First-principles data

At the DFT (r2SCAN) level, Li2MgMn3GeAs2 in P4/nmm shows a B0 of 51 GPa.
At the DFT (r2SCAN) level, the (212) surface of LiGa2Al in P4/mmm shows a WF of 4.00 eV.
According to DFT (PBEsol), Sc3B3N in Cmcm has a B0 of 178 GPa.
According to r2SCAN+rVV10, V(OH)F in R3m has a computed band gap Eg of 1.53 eV.
According to Boltzmann equation in the hybrid HSE06, with Be's mass set to 28, Be2AlPN4 in I-42m (temperature: 300, mass of: Be, mass: 28.0) has a HSE06 Boltzmann-transport mean phonon thermal conductivity at room temperature with mass substitution on one element of 78.89 W m⁻¹ K⁻¹, a lattice thermal conductivity along the most conductive direction at room temperature from the Boltzmann transport equation (HSE06, atomic mass of one element changed) of 82.86 W m⁻¹ K⁻¹, a smallest eigenvalue of κ_lat (HSE06, phonon BTE, T = 300 K, one element's mass altered) of 70.94 W m⁻¹ K⁻¹, a κph along the most conductive direction divided by κph along the least conductive at room temperature (Peierls–Boltzmann equation, HSE06, one element's mass artificially changed) of 1.17, a directionally averaged lattice thermal conductivity of the isotopically pure crystal at room temperature from the Boltzmann transport equation using HSE06, with an altered atomic mass for one element of 78.91 W m⁻¹ K⁻¹ and a mean relative phonon linewidth at room temperature (BTE, HSE06, one element's mass changed) of 0.38 %.
At the hybrid DFT (HSE06) level, Cs4Hg3ZnIn2Al2Te12 in C2 shows a computed band gap Eg of 1.61 eV.
At the DFT (r2SCAN) level, La3Au3As4 in I-43d shows a modulus of rigidity of 33 GPa and an E of 88 GPa.
According to AMSET without the carriers' screening of phonons (r2SCAN's bands fitted to HSE06's, with spin-orbit coupling), Ru2InGa4Al in Pnnm (temperature: 600, bands: hse06, carriers: holes, doping: 19) has an AMSET hole drift mobility at T = 600 K of 82 cm² V⁻¹ s⁻¹, an AMSET hole mobility along the second-best axis at 600 K of 102 cm² V⁻¹ s⁻¹, a polar optical phonon (POP) fraction of intrinsic hole scattering at 600 K of 98 %, a hole POP scattering rate at 600 K (undoped crystal) of 74.8 per ps, a hole drift mobility μ computed using AMSET at a carrier density of 10¹⁹ cm⁻³ and 600 K of 78 cm² V⁻¹ s⁻¹ and an AMSET electrical conductivity at 600 K for a hole concentration of 10¹⁹ cm⁻³ of 136 S/cm.
According to r2SCAN+rVV10, Li2MgSe2 in R3m has a formation energy from the elements of -1.41 eV atom⁻¹.
According to DFT (r2SCAN), BaMgCdBiSb in P3m1 has a net spin moment of 0.00 μB per atom.
According to r2SCAN+rVV10, ScZr3Te4 in P-3m1 has a density ρ of 7.15 g/cc, a formation energy with respect to competing phases of 97 meV per atom, an atomisation energy per atom of 5.08 eV atom⁻¹ and an electronic density of states at the Fermi level N(EF) of 0.64 per eV per atom.
According to Boltzmann equation in r2SCAN+U, Mg3NiO4 in Pm-3m (temperature: 300) has a mean relative phonon linewidth at room temperature (BTE, r2SCAN+U) of 0.85 % and a κC/(κP + κC) at room temperature (r2SCAN+U phonon BTE) of 1.59 %.
At the DFT (r2SCAN) level, AlMoO4 in C2/m (temperature: 300) shows a lattice contribution to the c-axis thermal conductivity at room temperature from Boltzmann transport theory at the r2SCAN level of 22.40 W m⁻¹ K⁻¹.
According to r2SCAN+rVV10 with independent particles and HSE06's gap, at long wavelengths, LiGa2AlTe3 in P2/c has a Δn(ω→0) in the IPA of 0.177 and a static refractive index in the independent-particle approximation of 2.93.
At the hybrid DFT (HSE06) level, NaLiCa4Sb2O2 in P4/mmm shows a computed band gap Eg of 1.18 eV.
At the r2SCAN+rVV10 level, AlGeAs in Imm2 shows a density ρ of 4.22 g/cc, a formation energy with respect to competing phases of 105 meV per atom and an atomisation energy per atom of 3.92 eV atom⁻¹.
At the Boltzmann equation in PET-MAD, on a structure that the potential relaxed and DFT didn't level, KLi2P9 in P1 (temperature: 300) shows a MLIP-predicted mean relative line width of the phonon modes at room temperature from the Peierls-Boltzmann equation of 8.15 %.
According to DFT (r2SCAN), Th3Pd5-type Y3Si5 has a middle principal plasma frequency normalised by the highest of 0.87, a total solar absorptance of a smooth, flat surface of 44 %, a T_vis (daylight, 10 nm thick film) of 19 %, a localized surface plasmon resonance quality factor −ε1/ε2 at 633 nm of 0.00, a reflectance at 633 nm of 57 % and a polarization contrast in reflectance at 633 nm of 0 points.
According to DFT (r2SCAN), Li6Y2Mg11 in R-3m has an ω_max(Γ) without LO-TO splitting of 428 cm^-1, a wavenumber of the softest optical phonon of 68 cm^-1 and a ν(Y) for oscillation in unison with its own images of 86 cm^-1.
According to DFT (r2SCAN), the (11-21) facet of Ni2Be2Si in P3m1 (spin-restricted) has a surface energy γ of 2.21 J/m².
According to r2SCAN+rVV10, Si8BC8P in P3m1 has a volume of 10.4 Å³/atom.
At the DFT (r2SCAN) level, β-LiPb shows a density ρ of 8.01 g/cc, a formation energy with respect to competing phases of -27 meV per atom, an atomisation energy per atom of 2.52 eV atom⁻¹ and an electronic density of states at the Fermi level N(EF) of 0.32 per eV per atom.
At the DFT (r2SCAN) level, BaW6Br3Cl11 in P31c shows a formation energy from the elements of -1.13 eV atom⁻¹.
According to DFT (r2SCAN), BeTaTe in Cmcm has a modulus of rigidity of 29 GPa and an E of 70 GPa.